## reaction Ru(C2H5)Cp(CO)2(g) + 2 CH3CH(CH3)OH(g) → Ru(s) + 2 CH3C(CH2)OH(g) + 7/2 C2H4(g) + 2 CO(g)
ωB97M(2) with measured sublimation enthalpies results
remark: the same calculation in ωB97M-V missed its lab check
298 K reaction enthalpy: 4.58 eV

## scission of CH3CH2CH3* into CH3CH2CH2* and H* on γ-TiAl(110) terminated by Al
harmonic transition-state theory on rev-vdW-DF2 results
remark: this method missed its lab check on barriers; a lower minimum than the products' lies just after the saddle
log10 of the reverse rate coefficient in s⁻¹ per surface site at 300 °C, for unit coverages of the reacting species: 1.9

## an isolated pair of neutral Na and Sr atoms, lowest electronic state found, classical scattering by the repulsive part of the potential, by centre-of-mass energy
scalar-relativistic r2SCAN results
remark: not checked against measurements
diffusion cross section at 100 eV: 3.48 Å²
diffusion cross section at 300 eV: 1.90 Å²
diffusion cross section at 1000 eV: 0.935 Å²
diffusion cross section at 3000 eV: 0.423 Å²

## gas-phase reaction PdI → Pd + I
ωB97M-V//PBE0-D3(BJ) results
remark: not checked against measurements
BDE_298: 172.5 kJ/mol
G(products) − G(reactants) at 298 K and 1 bar: 149 kJ/mol
G(products) − G(reactants) at 500 K and 1 bar: 133 kJ/mol
G(products) − G(reactants) at 700 K and 1 bar: 116 kJ/mol

## acetic acid adsorbed on Si(111), with one CH3 on each top Si atom, molecular adsorption, coverage 0.87 nm⁻²
ωB97M-V//r2SCAN+rVV10 results
remark: not checked against measurements
binding energy to the surface (negative if bound): -0.28 eV

## PtF5 on the silicon-terminated PtSi(011) surface, Miller index referred to axes b < a < c
RPBE//rev-vdW-DF2 results
remark: the same calculation in rev-vdW-DF2 missed its lab check; some starts fell apart, so it may be short-lived
ΔE_ads (negative for stable adsorption): -5.24 eV
formation energy E_f with respect to solid platinum and gaseous HF and H2: 2.36 eV

## monoclinic ZrO2 (P2_1/c), O-site Te, O site with 3 Zr ligands, mean bond length 2.09 Å, net spin moment 0 μB when the charge is 0 and 1 μB when it is -1
HISS results
remark: such values missed their lab check
vertical defect-to-conduction-band transition energy, initial charge -1: 1.46 eV

## interstitial oxygen near the interface between amorphous Al2O3 and the underlying amorphous InGaZnO4, 5.3 Å into the amorphous InGaZnO4 from interface 2, bonded to 1 Ga + 1 O + 1 Zn at charge +2, bonded to 1 Ga + 2 In at charge -2
HSE06 results
remark: one site in one model; a metastable level; not converged with the cell's size; its depth differs with its charge; this method missed its lab check
thermodynamic charge-state transition energy (-1/-2) measured from the valence band top of amorphous InGaZnO4: 1.52 eV
separation between the amorphous InGaZnO4 conduction-band edge and the -1/-2 trap level, EC − Et: 1.10 eV
thermodynamic charge-state transition energy (-1/-2) measured from the valence band top of amorphous Al2O3: 1.45 eV
separation between the amorphous Al2O3 conduction-band edge and the -1/-2 trap level, EC − Et: 3.99 eV

## Ge(111), with one H on each top Ge atom, band of the Ge-H stretch of GeH bonded to three Ge (one mode per cell) at the reacting site before the step Ge-H* + HfCl4 → Ge-HfCl3* + HCl, 1.2 nm² cell
PBEsol results
avg. bond length (stretching bonds): 1.553 Å

## the reaction ring-C6* → chain-C6* on Al-terminated θ-CuAl2(001), chain-C6: a chain of bare carbon atoms, ring-C6: a ring of bare carbon atoms
harmonic transition-state theory on rev-vdW-DF2 results
remark: this method missed its lab check on barriers; the surface itself rearranges
log10 of the forward rate constant in s⁻¹ at 200 °C: 1.0
log10 of the forward rate constant in s⁻¹ at 300 °C: 3.2
log10 of the forward rate constant in s⁻¹ at 400 °C: 4.8

## amorphous SiO2 with 4.1 OH per nm², etch step (*O)SiF3 + HF(g) + H2O(g) → *OH + H2O(g) + SiF4(g) (HF breaking the last Si-O back bond, with H2O as the proton's relay; once the site has reacted with 2 HF), at a site where one Si atom starts bonded to F at 1.56, F at 1.57, F at 1.57, O at 1.60 Å, 1.45 nm² cell
r2SCAN+rVV10 results
remark: one patch of a glass that a learned potential made; one site of one small amorphous model; the saddle covers only a later part of the step; the saddle covers only part of the step; the surface is metastable, as it has a lower form
difference in zero-point energy between the transition state and the adsorbed state (TS minus adsorbed): 0.00 eV
zero-point correction to the apparent activation barrier, measured from the separated reactants: 0.18 eV

## H/Si0.5Ge0.5(100)-(2×1) with two H per dimer, one on each atom, O atom (in C4H9O; bonded to C, and to Si of the surface) of reacted butanal (turned into C4H9O (with H from the slab, on Si)), at a coverage of 0.82/nm²
r2SCAN on r2SCAN+rVV10 geometries results
remark: one random arrangement of the alloy; other products may be lower
O Bader charge (ground state): -1.39 e
final-state Bader charge of O, including the core-hole charge: -0.81 e
Bader electron gain ΔN of the adsorbate in response to core ionization (overestimates the transferred charge): 0.22

## In-Ga-Zn oxide (amorphous, 2:1:1 metal atomic ratio), O atom (bonded to 1 In and 2 Ga; 3.93 Å from the defect) at an O vacancy (charge 0; the missing O was bonded to 1 In, 1 Ga and 1 Zn; nearest metals Ga at 1.5 Å, In at 1.9 Å, Zn at 2.5 Å, Ga at 3.4 Å and Zn at 3.5 Å)
LAK on r2SCAN geometries results
remark: such values missed their lab check; a learned potential made the glass
oxygen-17 quadrupolar coupling C_Q: 4.75 MHz

## reduced-density amorphous InGaZnO4 (ρ = 5.24 g cm⁻³), Ga atom (bonded to 4 O; 3.78 Å from the defect) at an O vacancy holding one H (charge -1; as H on metal; the missing O was bonded to 1 In, 2 Ga and 1 Zn; nearest metals Zn at 1.6 Å, In at 2.0 Å, Ga at 2.3 Å, In at 3.2 Å and Ga at 3.4 Å)
HSE06 on r2SCAN geometries results
remark: such values missed their lab check; a learned potential made the glass; it may ionize in a larger cell; metals trap two of the electrons, and in HSE06 such forms are almost never as stable as charge +1
⁷¹Ga C_Q: 14.2 MHz

## amorphous indium zinc oxide with an atomic In:Zn ratio of 2:1, O atom (neighbours In at 2.13 Å (which has 4 O), In at 2.14 Å (5 O), In at 2.20 Å (6 O), In at 2.23 Å (6 O); 3.53 Å from the defect) at an O vacancy holding one H (charge 0; as H on metal; the missing O was bonded to 2 In and 1 Zn; nearest metals In at 2.0 Å, In at 2.0 Å, Zn at 3.0 Å, Zn at 3.3 Å and In at 3.7 Å)
r2SCAN results
remark: not checked against measurements; a learned potential made the glass; it may ionize in a larger cell; this form is never the stable one in HSE06
Fermi contact coupling A_iso of ¹⁷O: -43.7 MHz
smallest-magnitude principal component of the oxygen-17 hyperfine interaction: -33.5 MHz
intermediate-magnitude principal value of the ¹⁷O hyperfine tensor: -33.7 MHz
largest-magnitude principal value of the ¹⁷O hyperfine tensor: -63.8 MHz

## Si44O66 model of amorphous SiOₓ with x = 1.5, reaction Si-Si + HF → Si-F + H-Si of one molecule with one Si-Si bond, at one 2.34 Å bond picked as typical, with the attacked Si bonded to 2 O and 2 Si, and the leaving Si to 4 Si at angles of 96°, 97° and 104° to the bond
transition-state theory on r2SCAN+rVV10 results
remark: not checked against measurements; the glass is a bond-switching model; other bonds change too; no tunnelling or back reaction
log₁₀(k0/s⁻¹) at 900 °C, with the zero-point term absorbed into the prefactor k0: 14.1